Simulation summary

an extra Ru atom in amorphous Al3O3N, mean over cells' lowest sites by r2SCAN+rVV10 on r2SCAN geometries (remark: not checked against measurements; a learned potential made the glass) -> (3+/4+) charge transition level above the VBM 0.07 eV, (2+/3+) charge transition level above the VBM 0.80 eV, (1+/2+) charge transition level above the VBM 1.67 eV, (0/1+) charge transition level above the VBM 2.39 eV, (1-/0) charge transition level above the VBM 3.07 eV
TaN/Al<sub>0.67</sub>Sc<sub>0.33</sub>N/TaN stack in short circuit ((0001)-oriented wurtzite film, Ta-terminated (111) electrodes), 8 cation monolayers, zigzag-chain minority-cation order, rs-TaN epitaxially strained to the film, abrupt interfaces, single-domain state, values for the interface that P points toward by r2SCAN+rVV10 (remark: not checked against measurements; the electrode is strained by up to 5.4%) -> film–electrode spacing, measured from the outermost cations to the first electrode plane 2.22 Å, buckling of the first electrode layer 0.30 Å, areal Bader charge density of the nearer half of the electrode 1.25 e/nm², mean N Bader charge (outermost N sites of the film) -2.23 e, maximum height of the film's N atoms above its outermost cation plane -0.31 Å
a free-standing (101) film of 6 cation layers cut from rutile (P42/mnm) SnO2, with 3 HF taken up on each face per 27 Å² cell by r2SCAN+rVV10 (remark: not checked against measurements; some molecules are loosely bound and turn easily; sensitive to the arrangement of H; the k-mesh can miss a band edge) -> VBM depth below the mean vacuum level of the two faces 8.91 eV, electron affinity referenced to the mean vacuum level of the two surfaces 6.70 eV, computed E<sub>gap</sub> (counting any surface states) 2.22 eV
isolated W adatom on W(110) with 0.25 ML of Pt substituted into the surface layer by r2SCAN+rVV10 (remark: not checked against measurements; the added element's arrangement is assumed) -> lowest hopping diffusion barrier 1.386 eV, adatom–surface atom exchange barrier, E<sub>ex</sub> 1.179 eV
amorphous In-Ga-Zn-O (In:Ga:Zn = 2:1:1), In atom (bonded to 6 O; to 5 O without the defect; 3.85 Å from the defect) at interstitial H (charge -1; as H on metal; nearest metals Zn at 1.6 Å, In at 1.8 Å, In at 3.2 Å, In at 3.4 Å and Ga at 3.5 Å) by r2SCAN (remark: such values missed their lab check, which had only other elements; a learned potential made the glass; usually not the lowest form at this charge; includes a lasting rearrangement of the glass) -> ¹¹⁵In quadrupolar coupling constant C_Q 172 MHz, EFG tensor asymmetry 0.55
aqueous conversion of [BiCl(H2O)7]²⁺ (dodecahedral, singlet) to [BiCl(H2O)5]²⁺ (pentagonal pyramidal, singlet), equation balanced using liquid H2O by PBE0-D3(BJ)/SMD//B3LYP-D4 with no outer waters (remark: not checked against measurements) -> standard Gibbs free energy change at 25 °C 8.9 kJ mol⁻¹
tetragonal CoIn<sub>3</sub> in P4<sub>2</sub>/mnm, #136, r2SCAN-relaxed structure by r2SCAN + Boltzmann transport with a constant relaxation time (remark: this method missed its lab check on Hall coefficients for a constant mean free path; the mean Hall coefficient's sign depends on the scattering that is assumed) -> ordinary low-field Hall coefficient R<sub>H</sub> for B ∥ a at 295 K (negative for electrons) -0.001 ×10⁻¹⁰ m³/C, ordinary part of the weak-field Hall coefficient at 295 K for H//c (R<sub>H</sub> < 0 if electron-like) -13.4 ×10⁻¹⁰ m³/C, low-field ordinary Hall constant at 295 K, averaged over field directions (positive if hole-like) -4.48 ×10⁻¹⁰ m³/C
4H-SiC in P63mc, vacancy of C, on the quasi-cubic site of C, net spin 1 μB at charge -1 and 0 μB at charge -2 by r2SCAN (remark: one charge is never the lowest (negative U); this level is far from its measurements; such values missed their lab check) -> Franck–Condon energy E<sub>FC</sub> in final charge state -1, from the ground-state geometry of initial charge state -2 0.56 eV, Huang–Rhys factor S for relaxation in charge state -1 from the geometry of charge state -2 18, effective mode energy in charge state -1, one-dimensional -1/-2 configuration coordinate 27 meV, Franck–Condon energy E<sub>FC</sub> in final charge state -2, from the ground-state geometry of initial charge state -1 0.68 eV, Huang–Rhys factor S for relaxation in charge state -2 from the geometry of charge state -1 17, effective mode energy in charge state -2, one-dimensional -1/-2 configuration coordinate 37 meV
the gas-phase dissociative ionization e⁻ + BO(OH) → BO⁺ + OH + 2 e⁻ by PBE0-D3(BJ)//ωB97X-D3(BJ) (remark: not checked against measurements) -> E<sub>th</sub> (thermochemical, 0 K) 19.28 eV
amorphous indium zinc oxide with an atomic In:Zn ratio of 1:2, Zn atom (neighbours O at 2.00, 2.01, 2.08, 2.21 and 2.35 Å; H at 1.81 Å; nearest metal Zn at 3.01 Å; 1.81 Å from the defect) at interstitial H (charge 0; as H on metal; nearest metals Zn at 1.8 Å, Zn at 1.8 Å, Zn at 1.9 Å, Zn at 2.8 Å and In at 3.2 Å) by r2SCAN (remark: a learned potential made the glass; the isotropic part lacks core polarization; this form is never the stable one in HSE06) -> A<sub>iso</sub>(⁶⁷Zn) -18.4 MHz, smallest-magnitude principal value of the ⁶⁷Zn hyperfine tensor -6.4 MHz, ⁶⁷Zn hyperfine coupling A<sub>yy</sub> (intermediate-magnitude principal value) -19.0 MHz, ⁶⁷Zn hyperfine principal value (largest in magnitude) -29.8 MHz
α-alumina in R-3c, #167, v<sub>Al</sub>-Y<sub>Al</sub> associate, most stable configuration on the diffusion path by HSE06 (remark: a rival form or path lies close; not checked against measurements) -> relaxation volume ΔV<sub>rel</sub> of the -3 charge state, Fermi energy at the valence band edge 17.8 Å3, Ω<sub>rel</sub> for q = -3 with E<sub>F</sub> at the conduction-band minimum -6.9 Å3
Ru-doped Σ9 (221)[1-10] symmetric tilt grain boundary in fcc Cu, substitutional at Cu site, 1.3 solute atoms/nm² by r2SCAN + Landauer transport (remark: this method missed its lab check on pure metals' clean boundaries; the solute hardly binds there; the solute's site lies off the boundary plane; may not be converged) -> ΔRA relative to the clean boundary 0.173 fΩ m², ASR (area-specific resistance) 0.422 fΩ m², mean reflection coefficient for electrons 32.5 %, areal Landauer conductance 0.7691 ×10¹⁵ S/m²